Formula, Symmetry, Theory, Elastic Debye temperature [K]
CsKBr2, R-3m, HSE12, 134.0
Cd3PbSe4, Pmmm, PBEsol, 228.5
YPdAuAg, I-4m2, PBEsol, 239.4
IrPTe, Pmn21, PBEsol, 371.2